First-principles data

r2SCAN gives ruthenium monosilicide (RuSi) in Pm-3m, #221 (under a constant hydrostatic pressure of 4 GPa, in tension along [100], other stresses relaxed, stress and strain counted from the hydrostatic state) (remark: past the first instability in r2SCAN) a lateral strain normal to both the tensile axis and [010] at 8.8% elongation of -2.0 %, a lateral strain normal to both the tensile axis and [010] at 10% elongation of -2.4 %, a lateral strain normal to both the tensile axis and [010] at 10.9% elongation of -2.7 %, a lateral strain normal to both the tensile axis and [010] at 12.5% elongation of -3.3 % and a lateral strain normal to both the tensile axis and [010] at 15% elongation of -4.3 %.